Calculated properties

When Fe3Al5 [P4/mmm] is calculated with PBEsol, the volume is 12.3 A^3/atom. When Ti3Te4 [R-3] (biaxially strained by -2% in the (0001) plane) is calculated with r2SCAN+D3(BJ)-ATM, the calculated Eg is 0.00 eV. When KNaTa2O6 [Amm2] (biaxially strained by +1.5% in the (100) plane) is calculated with PBEsol (remark: without LO-TO splitting), the top zone-centre optical mode is 882 cm^-1. When NaCu4S4 [P-3m1] is calculated with PBEsol, the calculated Eg is 0.00 eV. We ran r2SCAN on GdI3O9 [P2_1/c] and found that its Voigt–Reuss–Hill shear modulus is 23.80 GPa, its Hill-averaged Young's modulus is 55.63 GPa, its maximum site-projected spin moment is 6.937 μ_B, its ν_VRH is 0.169, its polycrystalline longitudinal sound velocity is 3.242 km s⁻¹ and its polycrystalline transverse sound velocity is 2.047 km s⁻¹. We ran PBEsol on Hg4AgCuAl2 [R-3m] (same cell size and shape as Au4AgCuAl2) and found that its mean nearest-neighbour (NN) spacing is 2.674 Å and its mean bond length between the Hg site and its 14 nearest neighbours is 2.909 Å. We ran revTPSS on Nb4V2Mo3 [P-3m1] and found that its density of electronic states g(E) within roughly 0.2 eV on either side of the Fermi level is 1.048 states/eV per atom. When Sn8Si7C [R3m] (at 1 GPa) is calculated with GFN1-xTB (tight binding), the volume is 24.8 A^3/atom.